{"compound": "orthorhombic ordered LaCuAl0.5Ga2.5", "space_group": "Amm2, orthorhombic", "method": "vdW-DF3-opt1", "density of states within about 0.2 eV of the Fermi level [states/eV per atom]": 0.365}
{"compound": "SrCaIr2O6", "space_group": "C2/m", "method": "optB86b-vdW", "density of states within about 0.4 eV of the Fermi level [states/eV per atom]": 0.505, "spin polarisation near the Fermi level [%]": -4.32, "largest spin moment on one atom [μB]": 0.410}